crystal & system & functional & remark & result \\
\hline
α-cristobalite SiO2(101) with 4.9 single silanols per nm² & reaction Ge-O-H* + HfCl4 → Ge-O-HfCl3* + HCl (next cycle's ligand exchange; following O-H* + GeCl4 → O-GeCl3* + HCl and then O-GeCl3* + H2O → O-GeCl2(OH)* + HCl and then O-GeCl2(OH)* + H2O → O-GeCl(OH)2* + HCl and then O-GeCl(OH)2* + H2O → O-Ge(OH)3* + HCl; the grafted Ge is bonded to one O of the surface), 1.63 nm² cell & r2SCAN+rVV10 & this method missed its lab check on barriers & activation barrier (from the adsorbed state) 0.92 eV; transition-state energy (relative to the separated reactants) -0.57 eV; reverse barrier (from the adsorbed products) 0.23 eV; overall barrier (largest rise from any state to a later one, desorption included) 1.21 eV \\
(100) surface of Si$_{0.5}$Ge$_{0.5}$ in the 2×1 reconstruction with one H at each end of every dimer & etch step (*Ge)2(*GeH)Si(OH) + H2O(g) → (*Ge)(*GeH)Si(OH)2 + *GeH (H2O breaking the Si-Ge back bond), Si site with initial bond lengths Si-O 1.66 Å and Si-Ge 2.39, 2.39, 2.46 Å, breaking the 2.39 Å bond, 1.22 nm² cell & HSE06-D3(BJ)//r2SCAN+rVV10 with a ωB97M-V cluster correction & r2SCAN+rVV10 missed its lab check on barriers; one random arrangement of the alloy & activation barrier (from the adsorbed state) 1.49 eV; transition-state energy (relative to the separated reactants) 1.01 eV; reverse barrier 1.36 eV \\
Si(111) with one H bonded to every outermost Si atom & etch step (*Si)3SiBr + Br(g) → (*Si)2SiBr2 + *Si• (Br• breaking the Si-Si back bond), 1.15 nm² supercell & RPBE//r2SCAN+rVV10 & r2SCAN+rVV10 missed its lab check on barriers; a barrierless path may exist; its electronic state is in doubt; semilocal DFT tends to lower or remove radicals' barriers; the etchant has already bound at the start; the saddle may be that of another motion & activation barrier (from the start of the path) 0.61 eV; overall barrier (largest rise from any state to a later one) 0.61 eV \\
amorphous Si3N4 with 4.3 NH2 and 4.3 NH per nm² & reaction WF6 → WF5* + F* at a full inhibitor layer of acetylacetone (enol) (bound by Hacac + NH2* → C5H7O2* + NH3; 3.4 per nm²), 1.16 nm² cell & rev-vdW-DF2//r2SCAN+rVV10 & not checked against measurements; from a constrained structure, not a true saddle; its edge-sharing tetrahedra may be unusually reactive; its electronic state is in doubt; one patch of a glass that a learned potential made; the slab has a lower form & activation barrier (from the adsorbed state) 1.69 eV \\